Within HSE06, CaGeHg2 (space group Fm-3m) is found to have a volume per atom of 23 Å3/atom. NaTaF6 (sodium hexafluorotantalate) (space group R-3m) was studied in PET-MAD-S 1.6 (machine-learned potential), where its heat of formation equals -3.3 eV atom⁻¹. AuHfMn (space group I4mm) was studied in PET-OMat-S (machine-learned potential) (remark: not the ground state), where its incompressibility equals 70 GPa. Si4Se5S (space group C2/m) was studied in MACE-MPA-0 (machine-learned potential) (remark: doubtful: it relaxed to a cell whose proportions differ from the given one's by over 8%), where its volume per atom equals 22 Å3/atom. Within PBEsol, Ag2Mo (space group Cmcm) is found to have a volume per atom of 16 Å3/atom. Within PET-OMAD-S (machine-learned potential), Ca2GeSe4 (space group P21/m) is found to have a volume per atom of 25 Å3/atom. Within rev-vdW-DF2, AlInS2Se (space group Cmc21) ((010) plane strained biaxially by +3%) is found to have a conduction-band effective mass of 0.18 m₀. NOSb (space group I212121) was studied in r²SCAN (remark: doubtful: two programs disagree under PBEsol), where its hole eff. mass (directional harmonic avg.) equals 3.090 m₀. Within HSE06+D3, carbon dioxide-III (at a pressure of 4 GPa) is found to have a conduction-band effective mass of 0.94 m₀. Within PBEsol, ordered PbS0.4Se0.2Te0.4 (space group R-3m) is found to have a conduction-band effective mass of 0.12 m₀. KPF6 (potassium hexafluorophosphate) (space group R-3) (strained +3.6% in shear between [0001] and [11-20]) was studied in GW (G0W0 from r2SCAN) (remark: doubtful: the cell may not be fully relaxed), where its theoretical E_g (direct) equals 12.69 eV. Co5In2Ni (space group R3m) ((10-10) plane strained biaxially by +1%) was studied in HISS (remark: doubtful: the cells may be in different spin or electronic states, so their differences needn't come from the stated change), where its magnetic moment per atom equals 1.3 μ_B/atom. Within EV93, ZrS3 (space group Cmcm) (+1.5% uniaxial strain along [001]) is found to have a conduction-band effective mass of 0.85 m₀. Hg3PbS3Te (space group R3m) (fixed PbCd3S3Te cell) was studied in PBEsol, where its theoretical VBM–CBM gap equals 0.0 eV. AgTl5 (space group I4/mcm) was studied in PBEsol, where its D(E) averaged from about 0.4 eV below to about 0.4 eV above E_F equals 0.423 states/eV per atom, its VRH shear modulus G equals 5.96 GPa, its E_VRH equals 16.98 GPa, its second-order elastic constant C11 equals 43.66 GPa, its second-order elastic constant C12 equals 35.41 GPa and its second-order elastic constant C13 equals 31.64 GPa. InMnRh2 (space group P4/mmm) ((001) plane strained biaxially by -1%) was studied in HSE06, where its volume per atom equals 15 Å3/atom.